PtGaS(100) surface (P2_1/c)
functional: r2SCAN
work function Φ: 5.19 eV

dicobalt phosphide (Co2P) (Fm-3m), (331) surface plane, spin-unpolarized
functional: r2SCAN
work function Φ: 4.59 eV

ZrNb6 (R-3), (32-51) surface
functional: r2SCAN
work function Φ: 3.51 eV

Mg2Au(101) surface (P4/nmm)
functional: r2SCAN
work function Φ: 3.41 eV

Ta5Nb4Ni28 (C2/m), (203) surface, no spin
functional: r2SCAN
work function Φ: 4.21 eV

LaFe6Ni2TlSb24(10-11) surface (R-3), spin-unpolarized
functional: r2SCAN
work function Φ: 4.43 eV

Hf2Te3 (R-3), (0001) surface
functional: r2SCAN+rVV10
work function Φ: 3.51 eV

Ba4AgHgGeAs (P4/mmm), (312) surface
functional: r2SCAN+rVV10
work function Φ: 2.43 eV

Ta3GaC (Cmcm), (011) surface
functional: r2SCAN
work function Φ: 4.15 eV

NiCuSi(10-13) surface (P6_3/mmc), spin-unpolarized
functional: r2SCAN
work function Φ: 4.81 eV

Lu3C2(0001) surface (P-3m1)
functional: r2SCAN+D4
work function Φ: 3.61 eV

Fe4Al3(001) surface (I4/mmm)
functional: r2SCAN
work function Φ: 3.89 eV

B2 FeCo(210) surface
functional: r2SCAN
work function Φ: 4.34 eV

Cr3Al2Ge4(001) surface (I4/mmm)
functional: r2SCAN
work function Φ: 4.41 eV

Ir2Sb3(21-30) surface (P6_3/mmc)
functional: PBEsol
work function Φ: 4.61 eV

MgPdSn(0001) surface (R-3m), alternative termination
functional: r2SCAN
work function Φ: 3.52 eV

V4NiB4 (Immm), (121) surface, no spin
functional: PBEsol
work function Φ: 4.65 eV

CuBe (Pm-3m), (211) surface
functional: PBEsol
work function Φ: 4.54 eV

Po5Te4I(001) surface (C2/m)
functional: r2SCAN+rVV10
work function Φ: 5.35 eV

MnCoGe (Pnma), (210) surface
functional: r2SCAN
work function Φ: 4.60 eV

TiTaO4 (I-4m2), (100) surface
functional: PBEsol
work function Φ: 3.20 eV

CaNi2O4(101) surface (Pnma)
functional: r2SCAN
work function Φ: 5.75 eV

Ba2Pd(001) surface (I4_1/amd)
functional: PBEsol
work function Φ: 2.56 eV

hexagonal barium zirconium selenide(10-10) surface (P6_3/mmc)
functional: r2SCAN+rVV10
work function Φ: 4.47 eV